compound  case  functional  remark  formation energy with the electron reservoir at the electrode Fermi level and O₂ molecules as the atomic reservoir [eV]  scavenging energy to move this site's O into the electrode (negative if favourable), on an inner site of the electrode's N, which is pushed towards the interface or into it [eV]  ΔE(O: this site → nearer interface), negative if favorable [eV]
an O vacancy in a stack of amorphous HfO2 between TiN(001) electrodes with 5.2 more O per nm²  6.1 Å from the electrode's outer plane at interface 1, in the amorphous HfO2, at a site bonded to 3 Hf, 8.6×10¹³ per cm²  r²SCAN  one site in one model; includes a wider rearrangement of the stack; a lone defect's would differ; not checked against measurements  3.56  4.05  1.72